Simulation summary

Within GGA-PBEsol, Ge3Si11 [Imm2, no. 44] (uniaxial strain ∥ [100]: +1.5%) (remark: doubtful: the gap is so narrow that the bands may be inverted) is found to have a harmonic mean of the directional hole effective masses of 0.200 m_e.
Bi2GaInS6 [P-6m2, no. 187] (uniaxial strain ∥ [0001]: +1.5%) was studied in GGA-PBEsol (remark: doubtful: the gap is so narrow that the bands may be inverted), where its harmonic mean of the directional hole effective masses equals 0.655 m_e.
Pb2HfTiO6 [Amm2, no. 38] was studied in mBJ, where its harmonic mean of the directional hole effective masses equals 0.621 m_e.
Within mBJ, Sc5AlIn2N8 [P2] (-2.25% biaxial strain in the (001) plane) is found to have a harmonic mean of the directional hole effective masses of 0.646 m_e.